{"formula": "(Ca, Zr) co-doped layered hexagonal AlN with 25% Ca and 25% Zr on the cation sites, layers held flat", "case": "zero external stress, random alloy modelled by one Al24Ca12Zr12N48 SQS", "xc": "r2SCAN", "remark": "not checked against measurements", "energy relative to the wurtzite phase [meV per formula unit]": 117.2}
{"formula": "lutetium-doped Ga0.75Sc0.25N, rocksalt phase, doping level 2.08% of cation sites", "case": "zero external stress, random alloy modelled by one Ga35Sc12LuN48 SQS", "xc": "r²SCAN+rVV10", "remark": "this method missed its lab check", "energy relative to the wurtzite phase [meV per formula unit]": 450.8}
{"formula": "AlN in the flat-layer P6_3/mmc-type hexagonal structure (planarity imposed), 41.7% of cation sites occupied by Er", "case": "zero external stress, random alloy modelled by one Al28Er20N48 SQS", "xc": "r²SCAN+rVV10", "remark": "not checked against measurements", "energy relative to the wurtzite phase [meV per formula unit]": 154.8}
{"formula": "layered hexagonal (held flat) Al0.67Sc0.33N with Be on 4.17% of the cation sites and O on 4.17% of the anion sites", "case": "stress-free, one quasi-random Al30Sc16Be2N46O2 cell", "xc": "LDA", "remark": "not checked against measurements", "energy relative to the wurtzite phase [meV per formula unit]": 44.9}
{"formula": "layered hexagonal (held flat) AlN with O on 12.5% of anion sites and compensating vacancies on 4.17% of cation sites", "case": "Al46N42O6 supercell, zero stress", "xc": "PBEsol", "remark": "not checked against measurements", "energy relative to the wurtzite phase [meV per formula unit]": 150.7}
{"formula": "rock salt ZnO with uncompensated vacancies on 2.08% of the O sites", "case": "Zn48O47 supercell, zero stress", "xc": "r²SCAN+rVV10", "remark": "this method missed its lab check", "energy relative to the wurtzite phase [meV per formula unit]": 165.1}
{"formula": "vacancy-compensated Be-doped zinc-blende Al0.75Sc0.25N (6.25% of cation sites substituted, 2.08% of N sites vacant)", "case": "zero external stress, random alloy modelled by one Al33Sc12Be3N47 SQS", "xc": "HSE06 on r²SCAN+rVV10 geometries", "remark": "not checked against measurements", "energy relative to the wurtzite phase [meV per formula unit]": 102.9}
{"formula": "(Zn, Nb) co-doped layered hexagonal GaN with 16.7% Zn and 8.33% Nb on the cation sites, layers held flat", "case": "zero external stress, random alloy modelled by one Ga36Zn8Nb4N48 SQS", "xc": "LDA", "remark": "not checked against measurements", "energy relative to the wurtzite phase [meV per formula unit]": 357.4}
{"formula": "calcium and titanium co-doped AlN, rocksalt phase, at 4.17% and 4.17% of the cation sites, respectively", "case": "zero external stress, random alloy modelled by one Al44Ca2Ti2N48 SQS", "xc": "LDA", "remark": "the same calculation in r2SCAN+rVV10 missed its lab check", "energy relative to the wurtzite phase [meV per formula unit]": 178.3}
{"formula": "Al0.75Sc0.25N in the flat-layer P6_3/mmc-type hexagonal structure (planarity imposed), 2.08% of cation sites occupied by B", "case": "zero external stress, random alloy modelled by one Al35Sc12BN48 SQS", "xc": "PBEsol", "remark": "not checked against measurements", "energy relative to the wurtzite phase [meV per formula unit]": 83.9}
{"formula": "zinc blende AlN with Ca on 25% of the cation sites and Ti on 25% of the cation sites", "case": "stress-free, one quasi-random Al24Ca12Ti12N48 cell", "xc": "r²SCAN+rVV10", "remark": "not checked against measurements", "energy relative to the wurtzite phase [meV per formula unit]": 154.6}
{"formula": "NaCl-type ZnO with Sc on 4.17% of cation sites, compensated by 2.08% cation-site vacancies", "case": "zero external stress, random alloy modelled by one Zn45Sc2O48 SQS", "xc": "r²SCAN+rVV10", "remark": "this method missed its lab check", "energy relative to the wurtzite phase [meV per formula unit]": 98.9}
{"formula": "B3-type AlN with cation-site occupancies of 8.33% Zn and 8.33% Si", "case": "zero external stress, random alloy modelled by one Al40Zn4Si4N48 SQS", "xc": "LDA", "remark": "not checked against measurements", "energy relative to the wurtzite phase [meV per formula unit]": 7.9}
{"formula": "zinc blende AlN with Sc on 50% of the cation sites", "case": "stress-free, one quasi-random Al24Sc24N48 cell", "xc": "HSE06 on r²SCAN+rVV10 geometries", "remark": "not checked against measurements", "energy relative to the wurtzite phase [meV per formula unit]": 168.6}
{"formula": "zinc and hafnium co-doped AlN, rocksalt phase, at 16.7% and 16.7% of the cation sites, respectively", "case": "zero external stress, random alloy modelled by one Al32Zn8Hf8N48 SQS", "xc": "r2SCAN", "remark": "the same calculation in r2SCAN+rVV10 missed its lab check", "energy relative to the wurtzite phase [meV per formula unit]": 293.8}
{"formula": "zinc blende AlN with In on 16.7% of the cation sites", "case": "stress-free, one quasi-random Al40In8N48 cell", "xc": "PBEsol", "remark": "not checked against measurements", "energy relative to the wurtzite phase [meV per formula unit]": 13.3}
{"formula": "sphalerite-type AlN with Sc occupying 16.7% of the cation sublattice", "case": "zero external stress, random alloy modelled by one Al40Sc8N48 SQS", "xc": "r2SCAN", "remark": "not checked against measurements", "energy relative to the wurtzite phase [meV per formula unit]": 64.1}
{"formula": "boron and lutetium co-doped AlN, rocksalt phase, at 8.33% and 8.33% of the cation sites, respectively", "case": "zero external stress, random alloy modelled by one Al40B4Lu4N48 SQS", "xc": "r2SCAN", "remark": "the same calculation in r2SCAN+rVV10 missed its lab check", "energy relative to the wurtzite phase [meV per formula unit]": 355.0}
{"formula": "boron-doped Ga0.75Sc0.25N, rocksalt phase, doping level 12.5% of cation sites", "case": "zero external stress, random alloy modelled by one Ga30Sc12B6N48 SQS", "xc": "PBEsol", "remark": "the same calculation in r2SCAN+rVV10 missed its lab check", "energy relative to the wurtzite phase [meV per formula unit]": 402.9}
{"formula": "B3-type AlN with cation-site occupancies of 12.5% Zn and 12.5% Zr", "case": "zero external stress, random alloy modelled by one Al36Zn6Zr6N48 SQS", "xc": "r2SCAN", "remark": "not checked against measurements", "energy relative to the wurtzite phase [meV per formula unit]": 31.4}
{"formula": "zinc and silicon co-doped Al0.75Sc0.25N, rocksalt phase, at 8.33% and 8.33% of the cation sites, respectively", "case": "zero external stress, random alloy modelled by one Al28Sc12Si4Zn4N48 SQS", "xc": "r²SCAN+rVV10", "remark": "this method missed its lab check", "energy relative to the wurtzite phase [meV per formula unit]": 251.4}
{"formula": "rock-salt phase of AlN containing 8.33 at.% Zn (cation basis) and 8.33 at.% O (anion basis)", "case": "zero external stress, random alloy modelled by one Al44Zn4N44O4 SQS", "xc": "LDA", "remark": "the same calculation in r2SCAN+rVV10 missed its lab check", "energy relative to the wurtzite phase [meV per formula unit]": 229.7}
{"formula": "rock salt Al0.67Sc0.33N with Zn on 12.5% of the cation sites and compensating vacancies on 4.17% of the N sites", "case": "stress-free, one quasi-random Al26Sc16Zn6N46 cell", "xc": "r2SCAN", "remark": "the same calculation in r2SCAN+rVV10 missed its lab check", "energy relative to the wurtzite phase [meV per formula unit]": 116.8}
{"formula": "layered hexagonal (held flat) GaN with Ca on 12.5% of the cation sites and compensating vacancies on 4.17% of the N sites", "case": "stress-free, one quasi-random Ga42Ca6N46 cell", "xc": "r²SCAN+rVV10", "remark": "not checked against measurements", "energy relative to the wurtzite phase [meV per formula unit]": 339.4}
{"formula": "B3-type AlN with cation-site occupancies of 4.17% Mg and 2.08% Ta", "case": "zero external stress, random alloy modelled by one Al45Mg2TaN48 SQS", "xc": "LDA", "remark": "not checked against measurements", "energy relative to the wurtzite phase [meV per formula unit]": 59.2}
{"formula": "zinc blende AlN with Zn on 12.5% of the cation sites and Si on 12.5% of the cation sites", "case": "stress-free, one quasi-random Al36Zn6Si6N48 cell", "xc": "HSE06 on r²SCAN+rVV10 geometries", "remark": "not checked against measurements", "energy relative to the wurtzite phase [meV per formula unit]": -7.4}
{"formula": "scandium-doped GaN, rocksalt phase, doping level 50% of cation sites", "case": "zero external stress, random alloy modelled by one Ga24Sc24N48 SQS", "xc": "LDA", "remark": "the same calculation in r2SCAN+rVV10 missed its lab check", "energy relative to the wurtzite phase [meV per formula unit]": 99.2}
{"formula": "zinc blende AlN with La on 8.33% of the cation sites", "case": "stress-free, one quasi-random Al44La4N48 cell", "xc": "r2SCAN", "remark": "not checked against measurements", "energy relative to the wurtzite phase [meV per formula unit]": 44.0}
{"formula": "sphalerite-type GaN with B occupying 20.8% of the cation sublattice", "case": "zero external stress, random alloy modelled by one Ga38B10N48 SQS", "xc": "HSE06 on r²SCAN+rVV10 geometries", "remark": "not checked against measurements", "energy relative to the wurtzite phase [meV per formula unit]": 34.5}
{"formula": "B3-type AlN with cation-site occupancies of 4.17% Li and 4.17% V", "case": "zero external stress, random alloy modelled by one Al44Li2V2N48 SQS", "xc": "r2SCAN", "remark": "not checked against measurements; a structure has almost no gap, so the k-mesh may be too coarse", "energy relative to the wurtzite phase [meV per formula unit]": 79.2}
{"formula": "dysprosium-doped GaN, rocksalt phase, doping level 25% of cation sites", "case": "zero external stress, random alloy modelled by one Ga36Dy12N48 SQS", "xc": "LDA", "remark": "the same calculation in r2SCAN+rVV10 missed its lab check", "energy relative to the wurtzite phase [meV per formula unit]": 511.1}
{"formula": "(Ca, Si) co-doped layered hexagonal AlN with 12.5% Ca and 12.5% Si on the cation sites, layers held flat", "case": "zero external stress, random alloy modelled by one Al36Ca6Si6N48 SQS", "xc": "LDA", "remark": "not checked against measurements", "energy relative to the wurtzite phase [meV per formula unit]": 221.3}